Computed values

We ran HSE06 on r2SCAN geometries on a Ga atom (bonded to 4 O; 2.94 Å from the defect) at interstitial H (charge +1; as a hydroxyl; nearest metals Ga at 2.4 Å, Zn at 2.5 Å, Ga at 2.9 Å, In at 3.0 Å and In at 3.0 Å) in a-In–Ga–Zn–O with cation ratio In:Ga:Zn = 1:3:2 (remark: such values missed their lab check; a learned potential made the glass) and found that its ⁷¹Ga NMR quadrupolar coupling parameter C_Q is -15.8 MHz.
We ran HSE06 on r2SCAN geometries on an O atom (bonded to 4 In at 2.12 to 2.40 Å) in amorphous In-Zn oxide (In:Zn = 2:1) (defect-free, quenched sample 2) (remark: such values missed their lab check; a learned potential made the glass) and found that its ¹⁷O QCC (C_Q) is 3.19 MHz.